Simulation summary

At the PBEsol on HSE06 geometries level, a pair made of a substitutional sodium impurity at the magnesium site and a substitutional sodium impurity at the magnesium site in MgO (space group Fm3̄m, No. 225) (charge state -1, total spin 1/2, approximate point group C2v) (remark: HSE06, which gave the structure, may spread the hole too far) shows a net spin on all the Mg atoms of -0.01 electrons, a net spin on all the Na atoms of 0.00 electrons and a net spin on all the O atoms of 1.01 electrons.